First-principles data

The point defect I_Se in As2Se3 (space group C2/m, no. 12) (Wyckoff letter i, multiplicity 4, bonded to 3 As, mean bond length 2.58 Å) was studied in HSE06, where its nearest-neighbour distance dNN of I (neighbour: As), charge +1 equals 2.84 Å, its I off-site displacement, q = +1 equals 0.32 Å, its nearest-neighbour distance dNN of I (neighbour: As), charge -1 equals 2.87 Å and its I off-site displacement, q = -1 equals 0.36 Å.